Na2ZnCl4 (Pnma) by r2SCAN+SOC -> spin-orbit-induced spin splitting in the valence band 0.00 meV, k-linear spin-splitting coefficient of the valence band 0.00 eV Å, SOC-induced conduction-band spin splitting 0.00 meV, coefficient α of the linear-in-k spin splitting in the conduction band 0.00 eV Å
monoclinic Th(TeO3)2 (P21/c) by r2SCAN+SOC -> spin-orbit-induced spin splitting in the valence band 0.00 meV, k-linear spin-splitting coefficient of the valence band 0.00 eV Å, SOC-induced conduction-band spin splitting 0.00 meV, coefficient α of the linear-in-k spin splitting in the conduction band 0.00 eV Å